First-principles data

Q: What does Ziman's formula (on r2SCAN's electron-phonon coupling, with PBEsol's spin-orbit correction) give for ScHf₂ZrC₃N (No. 160) (spin-orbit: if heavy)?
A: The rise of the phonon-limited resistivity with temperature at 300 K is 0.501 % per K.

Task: estimate the Ziman's formula (on r2SCAN's electron-phonon coupling, with PBEsol's spin-orbit correction) result for HfB (R-3m) (spin-orbit: if heavy).
Answer: rise of the phonon-limited resistivity with temperature at 300 K 0.393 % per K

Q: What does Ziman's formula (on r2SCAN's electron-phonon coupling, with PBEsol's spin-orbit correction) give for Hf4N (Pm-3m)?
A: The rise of the phonon-limited resistivity with temperature at 300 K is 0.358 % per K.

Task: estimate the Ziman's formula (on r2SCAN's electron-phonon coupling, with PBEsol's spin-orbit correction) result for TaMoCN (Pmm2) (spin-orbit: if heavy).
Answer: rise of the phonon-limited resistivity with temperature at 300 K 0.501 % per K

Task: estimate the Ziman's formula (on r2SCAN's electron-phonon coupling, with PBEsol's spin-orbit correction) result for Hf₂BeB₃ (No. 25).
Answer: rise of the phonon-limited resistivity with temperature at 300 K 0.479 % per K

Q: What does Ziman's formula (on r2SCAN's electron-phonon coupling, with PBEsol's spin-orbit correction) give for TiW₂C₃ (No. 194) (spin-orbit: if heavy)?
A: The rise of the phonon-limited resistivity with temperature at 300 K is 0.494 % per K.

Task: estimate the Ziman's formula (on r2SCAN's electron-phonon coupling, with PBEsol's spin-orbit correction) result for ZrTaC2 (R-3m).
Answer: rise of the phonon-limited resistivity with temperature at 300 K 0.447 % per K

Q: What does Ziman's formula (on r2SCAN's electron-phonon coupling, with PBEsol's spin-orbit correction) give for cubic ReO₃?
A: The rise of the phonon-limited resistivity with temperature at 300 K is 0.551 % per K.

Task: estimate the Ziman's formula (on r2SCAN's electron-phonon coupling, with PBEsol's spin-orbit correction) result for TaWCN (Pmm2) (spin-orbit: if heavy).
Answer: rise of the phonon-limited resistivity with temperature at 300 K 0.487 % per K

Q: What does Ziman's formula (on r2SCAN's electron-phonon coupling, with PBEsol's spin-orbit correction) give for HfNbC (No. 31)?
A: The rise of the phonon-limited resistivity with temperature at 300 K is 0.400 % per K.

Task: estimate the Ziman's formula (on r2SCAN's electron-phonon coupling, with PBEsol's spin-orbit correction) result for W2C (Pbcn).
Answer: rise of the phonon-limited resistivity with temperature at 300 K 0.380 % per K

Q: What does Ziman's formula (on r2SCAN's electron-phonon coupling, with PBEsol's spin-orbit correction) give for Mo3Re2C4 (R3m) (spin-orbit: if heavy)?
A: The rise of the phonon-limited resistivity with temperature at 300 K is 0.429 % per K.